DFT results

[SevenNet-l3i5 (machine-learned potential)] SrSc2ZrO6 (I-42m): formation energy = -3.2 eV/atom
[DFT-LDA] AuIn4Pd3 (P3m1) (remark: doubtful: it includes the strain energy of another functional's geometry): formation energy = -0.2 eV/atom
[GGA-PBE] Dy4ErIn18Mn6 (I-4): formation energy = 0.0 eV/atom
[r²SCAN] Cd2Mg2ZnTe5 (R3m): formation energy = -0.7 eV/atom
[r2SCAN+D4] LiCH3S3 (Pna2_1): formation energy = -0.3 eV/atom
[GGA-PBEsol] CN3Nb4 (Pm-3m) (remark: doubtful: it includes the strain energy of another functional's geometry): formation energy = -1.1 eV/atom
[r²SCAN] CaCl6Pb2 (I4/mmm): formation energy = -1.7 eV/atom
[GGA-PBEsol] ClP2SrTa (Ima2): formation energy = -1.0 eV/atom